DFT results

Crystal, Space group, Method, Result
Ti3Co3RhAl, C2221, PBEsol+DMFT, calculated band gap 0.00 eV
LaYScAlO₆, "R3, No. 146", DFT (LDA), hole mass (harmonic mean over directions) 1.798 m_e